Simulation summary

Formula	Symmetry	Functional	Result
Ca3PdSnO6	C2/c	HSE06	calculated least direct gap 3.67 eV
rhombohedral (C₂H₆)(S₁₂)	R-3m, rhombohedral	HSE06	calculated least direct gap 3.47 eV
tetragonal Cu₃VSe₄	I-42m, tetragonal	HSE06	calculated least direct gap 1.00 eV; calculated band gap with spin-orbit coupling 0.56 eV
rhombohedral Ga₂AlS₄	R-3m, rhombohedral	HSE06	calculated least direct gap 2.64 eV; calculated band gap with spin-orbit coupling 2.43 eV